Computed values

| Crystal | Case | Functional | Remark | Result |
|---|---|---|---|---|
| reaction MoH2(Cp)* → MoH2* + (Cp)* on Mo(321) | - | harmonic transition-state theory on rev-vdW-DF2 | this method missed its lab check on barriers; the barrier may be far too high, as the path may not begin at the reactant's lowest pose; DFT didn't follow the whole path | log₁₀ of the forward rate constant k<sub>f</sub> (s⁻¹) at 200 °C -0.3; log₁₀ of the forward rate constant k<sub>f</sub> (s⁻¹) at 300 °C 2.3; log₁₀ of the forward rate constant k<sub>f</sub> (s⁻¹) at 400 °C 4.1; log10 of the site-normalized backward rate constant in s⁻¹ at unit coverages, 300 °C 0.7 |
| the reaction Ru(Me-amd)2* + H* → Ru(Me-amd)* + HMe-amd* on Ru(0001) | HMe-amd: N,N'-dimethylacetamidine, Me-amd: N,N'-dimethylacetamidinate | harmonic transition-state theory on rev-vdW-DF2 | this method missed its lab check on barriers; the path may rise further; a much lower path may exist; only an estimate, as no saddle converged | log10 k<sub>fwd</sub> (s⁻¹ per site, unit coverages) at 200 °C -1.4; log10 k<sub>fwd</sub> (s⁻¹ per site, unit coverages) at 300 °C 1.4; log10 k<sub>fwd</sub> (s⁻¹ per site, unit coverages) at 400 °C 3.4; log10 of the site-normalized backward rate constant in s⁻¹ at unit coverages, 300 °C 5.9 |
| step in which adsorbed CH<sub>3</sub>C(O)CHCHCHCH and adsorbed O react to give adsorbed CH<sub>2</sub>C(O)CHCHCHCH and adsorbed OH on Ir(211) | - | harmonic transition-state theory on rev-vdW-DF2 | this method missed its lab check on barriers; the barrier may be too low, as DFT didn't follow the whole path | log10 k<sub>fwd</sub> (s⁻¹ per site, unit coverages) at 200 °C 0.5; log10 k<sub>fwd</sub> (s⁻¹ per site, unit coverages) at 300 °C 2.6; log10 k<sub>fwd</sub> (s⁻¹ per site, unit coverages) at 400 °C 4.0; log10 of the site-normalized backward rate constant in s⁻¹ at unit coverages, 300 °C -0.2 |
| conversion of the ring species cyclo[CH(SiCl<sub>2</sub>)CHCHCHCH]* to cyclo[CH(SiCl)CHCHCHCH]* with release of Cl* onto Co/Si-terminated CoSi<sub>2</sub>(110) | - | harmonic transition-state theory on RPBE//rev-vdW-DF2 | - | log₁₀ of the forward rate constant k<sub>f</sub> (s⁻¹) at 200 °C 10.4; log₁₀ of the forward rate constant k<sub>f</sub> (s⁻¹) at 300 °C 11.0; log₁₀ of the forward rate constant k<sub>f</sub> (s⁻¹) at 400 °C 11.3; log10 of the site-normalized backward rate constant in s⁻¹ at unit coverages, 300 °C 13.1 |
| reaction Rh(C2H4)2(Cp)* + O* → Rh(cyclo[CCHCHCHCH])(C2H4)2* + OH* on Rh(111) precovered with 10.2 O per nm² | slab area 1.57 × 10⁻¹⁴ cm² per cell | harmonic transition-state theory on rev-vdW-DF2 | this method missed its lab check on clean surfaces' barriers; includes a transfer of charge that depends on the cell, and is probably overstated; may be too fast, as any rise to the separated fragments isn't counted | log10 k<sub>fwd</sub> (s⁻¹ per site, unit coverages) at 200 °C 2.3; log10 k<sub>fwd</sub> (s⁻¹ per site, unit coverages) at 300 °C 4.1; log10 k<sub>fwd</sub> (s⁻¹ per site, unit coverages) at 400 °C 5.4 |
| the reaction AlH(CH3)2F* → AlH(CH3)F* + CH3* on Al-terminated γ-TiAl(110) | - | harmonic transition-state theory on rev-vdW-DF2 | this method missed its lab check on barriers; further bonds break past the saddle | log₁₀ of the forward rate constant k<sub>f</sub> (s⁻¹) at 200 °C 9.0; log₁₀ of the forward rate constant k<sub>f</sub> (s⁻¹) at 300 °C 9.4; log₁₀ of the forward rate constant k<sub>f</sub> (s⁻¹) at 400 °C 9.6; log10 of the site-normalized backward rate constant in s⁻¹ at unit coverages, 300 °C 8.7 |